Within r²SCAN on r²SCAN+rVV10 geometries, a Zr atom (in C6H18N3Zr; bonded to 3 N, and to 3 O of the surface) of the adsorbed product of the step O-H* + Zr(NMe2)4 → O-Zr(NMe2)3* + HNMe2 on (0001)-oriented α-Al₂O₃ with its surface hydroxylated to 15.3 bridging OH per nm² (adsorption density 0.73 nm⁻²) (remark: the product may have lower forms) is found to have a net Bader charge of the zirconium atom in the ground state of 2.50 e, an atoms-in-molecules (AIM) charge on Zr with the core vacancy present and its charge counted of 2.45 e and a gain in QTAIM electron population of the adsorbate due to the core hole (exaggerates the charge transfer) of 0.29.

Within ωB97M-V/SMD//B3LYP-D4 with 12 explicit outer waters, the formation of the [Au(OH)₄]⁻ anion by H⁺ release from aqueous [Au(OH)₃(H₂O)] (remark: this method missed its lab check; the method's mean absolute error on like measurements is 1.6 log units) is found to have a pKa (25 °C) of 3.7 and a standard molar Gibbs energy of reaction at 25 °C of 21.3 kJ mol⁻¹.